Q: What does HSE give for Ga_Al point defect close to the interface of amorphous Al₂O₃ on amorphous InGa₃Zn₂O₈ (within a-Al₂O₃, 0.3 Å beyond interface 2, first shell of 4 O) (remark: one site in one model; this method missed its lab check)?
A: The isotropic 17O hyperfine splitting constant of the atom bearing the most spin density, in the +1 charge state is -60.2 MHz.

Task: estimate the HSE result for interstitial oxygen near the interfaces of a Hf₀.₅Zr₀.₅O₂/SiO₂ bilayer dielectric on Si(001) (0.7 Å into the amorphous SiO2 from interface 2, the first interface of SiO2 with Hf0.5Zr0.5O2, bonded to 1 Hf + 2 Zr at charge 0, bonded to 1 Hf + 2 Si at charge -2) (remark: one site in one model; its depth differs with its charge; this method missed its lab check).
Answer: isotropic 17O hyperfine splitting constant of the atom bearing the most spin density, in the -1 charge state -44.5 MHz

Q: What does HSE give for interstitial O near the interface of amorphous HfO2 on amorphous InGaZn4O7 (5.1 Å into the amorphous InGaZn4O7 from interface 2, bonded to 2 Ga + 2 Zn at charge 0, bonded to 2 Ga + 2 Zn at charge -2) (remark: one site in one model; the defect moves or rebonds away from this site; this method missed its lab check)?
A: The isotropic 17O hyperfine splitting constant of the atom bearing the most spin density, in the -1 charge state is -67.2 MHz.